Calculated properties

Within r2SCAN, Ti2Ni3Pd3 [P63/mmc] is found to have an E_f of -0.5 eV per atom.
The (010) surface of Tl2Rh5O10 [P21/m] was studied in RPBE (remark: relaxed again to a volume 9% larger than its try's), where its RPBE-calculated oxygen adsorption energy ΔE_O* equals 3.22 eV, its RPBE-calculated chlorine adsorption energy ΔE_Cl* equals -0.11 eV and its difference in energy of adsorption (O minus Cl) at the GGA-RPBE level equals 3.33 eV.
the (0001) Zr₃As₂N₂ surface [No. 164] was studied in PBEsol, where its γ_surf equals 0.2 J m-2.
Within the study of doping limits (r2SCAN, against HSE06's band edges), GeSi [No. 62] is found to have a p-type pinning energy relative to the VBM of -1.65 eV and a depth of the n-type pinning level below the bottom of the conduction band of -0.70 eV.